Calculated properties

crystal & space group & case & method & remark & result \\
\hline
orthorhombic Cu$_2$GeS$_3$ & Imm2 & tin incorporated on the germanium sublattice (Sn$_{Ge}$), 1 in every 5 substituted & HSE06 & - & density of electronic states g(E) within roughly 0.4 eV on either side of the Fermi level 0.014 states/eV per atom \\
cubic HfRhNiSn & F$\bar{4}$3m & - & r²SCAN & - & heat of formation -0.62 eV atom⁻¹ \\
orthorhombic Mg$_5$SSe$_4$ & Immm & - & PBEsol & - & bulk modulus 67 GPa \\
triclinic MgAu$_8$Ga$_2$ & P$\bar{1}$ & neutral gallium on the gold site (Ga$_{Au}$) (site 4 of 4), 33-atom simulation cell & LDA & - & density of electronic states g(E) within roughly 0.4 eV on either side of the Fermi level 0.277 states/eV per atom \\
orthorhombic CsRbAuP & Ama2 & neutral interstitial helium atom (He$_{i}$), 32-atom simulation cell & r²SCAN & - & largest atomic shift in the host crystal 0.235 Å \\
tetragonal Ti$_4$Ru$_5$Al & P4/mmm & - & PBEsol & - & C$_{33}$ 432.7 GPa; C$_{44}$ 90.83 GPa; Voigt-Reuss-Hill Poisson ratio ν$_{VRH}$ 0.287 \\
rhombohedral IrRh$_4$ (10$\bar{1}$1) surface & R$\bar{3}$m & film thickness 4.6 Å & N12 & - & density of electronic states g(E) within roughly 0.2 eV on either side of the Fermi level 1.988 states/eV per atom \\
cubic MnPd$_2$Sn (110) surface & Fm$\bar{3}$m & film thickness 6.7 Å & r²SCAN & - & density of electronic states g(E) within roughly 0.2 eV on either side of the Fermi level 0.379 states/eV per atom; largest local magnetic moment (spin contribution) 4.482 μB \\
triclinic Ba$_2$HgPSb & P$\bar{1}$ & neutral phosphorus monovacancy (V$_{P}$), 30-atom cell, μ$_i$ = μ$_i$(pure element) & HSE06 & doubtful: it includes the strain energy of another functional's geometry & formation energy E$_f$ 1.85 eV \\
tetragonal Ta$_3$W & P4/mmm & - & HSE06 & - & average volume per atom 17.4 Å³ per atom \\
cubic ScTaCr$_4$ & F$\bar{4}$3m & molybdenum incorporated on the tantalum sublattice (Mo$_{Ta}$), 25% Mo-doped & WC & - & density of electronic states g(E) within roughly 0.4 eV on either side of the Fermi level 0.648 states/eV per atom \\
rhombohedral Ga$_7$P$_3$As$_4$ & R3 & bismuth incorporated on the arsenic sublattice (Bi$_{As}$) (site 2 of 2), 1 in every 8 substituted & MACE-MPA-0 (machine-learned potential) & - & ΔE$_{sub}$ 1.29 eV \\